With HSE06, we obtain for Mo on Al's site in α-Al2O3 (space group R-3c) (neutral, 3 unpaired electrons) a Mo–O distance to the 3 nearest O neighbors of 2.02 Å, a radial force constant kr between Mo and each of its 3 nearest O neighbours of 12.8 eV/Å², an interatomic distance r between Mo and its 4th–6th closest O atoms of 2.07 Å and a radial spring constant between molybdenum and the 4th to 6th closest oxygen atoms of 9.4 eV/Å².